{"compound": "HfTiSi4", "space_group": "F222", "system": "(110) surface, 4.2 Å film", "method": "GGA-PBEsol", "average nearest-neighbor distance [angstrom]": 2.455, "slab thickness d between the centres of the outermost atoms [angstrom]": 3.031, "min. internuclear distance [angstrom]": 2.389}
{"compound": "Cd3Se2Te", "space_group": "P63mc", "system": "(10-10) surface, 11.4 Å film", "method": "PBE+D3(BJ)", "valence band maximum below the vacuum level [eV]": 5.31}
{"compound": "WSe2", "system": "neutral W-on-Se antisite in a sheet, 36-atom cell", "method": "GGA-PBE", "vertical distance between the top and bottom atoms [angstrom]": 3.478, "average displacement of first-nearest-neighbor atoms away from the defect site [angstrom]": 0.020, "maximum host-atom displacement Δr_max [angstrom]": 0.092}
{"compound": "Si6CGe5", "space_group": "P3m1", "system": "Sb substituting for Ge (site 1 of 5), 1 in 15", "method": "GGA-PBEsol", "DOS near EF (about ±0.4 eV) [states/eV per atom]": 0.117}
{"compound": "ordered MoS1.5Se0.5", "space_group": "P-3m1", "system": "neutral Se on the S site (site 2 of 3), 36-atom cell, from the pure elements", "method": "GGA-PBE", "remark": "doubtful: it includes the strain energy of another functional's geometry", "formation energy [eV]": 0.56}
{"compound": "Janus SnSSe", "space_group": "P3m1", "system": "sheet, 2 layers", "method": "SevenNet-0+D3(BJ) (machine-learned potential)", "cleavage energy [J m⁻²]": 0.33}
{"compound": "HfSnS2Se2", "space_group": "P2/m", "system": "sheet, 1 layer", "method": "PBE+D3(BJ)", "remark": "doubtful", "DOS near EF (about ±0.2 eV) [states/eV per atom]": 0.127}
{"compound": "Ni2ZnGa", "system": "(110) film, about 8 Å thick, with Pb for the outermost Ga", "method": "LDA", "DOS near EF (about ±0.2 eV) [states/eV per atom]": 0.581}
{"compound": "ordered W0.5Mo1.5N", "space_group": "Imm2", "method": "PET-MAD-S 1.6 (machine-learned potential)", "formation energy from the elements [eV/atom]": -0.29}
{"compound": "CuAl2SiN4", "space_group": "P-6m2", "system": "neutral Al-on-Si antisite, 32-atom cell, from the pure elements", "method": "RPBE", "remark": "doubtful: it includes the strain energy of another functional's geometry", "formation energy [eV]": -0.34}
{"compound": "ordered PdSe0.5S1.5", "space_group": "Pc", "method": "GGA-PBEsol", "formation energy from the elements [eV/atom]": -0.31}
{"compound": "RuIrCo (100) surface", "space_group": "Imm2", "system": "5.4 Å film", "method": "GGA-PBE", "net magnetic moment μ [Bohr magnetons per atom]": 0.55}